DFT results

wurtzite GaP was studied in GFN1-xTB (tight binding), where its ΔE relative to the ZB phase equals 6.80 meV/atom.

Sc₂O₃ (scandium oxide) (#167) (-3% uniaxial strain along [1-100]) was studied in DFT (PBEsol), where its mean transverse strain ε_trans equals 1.037 %.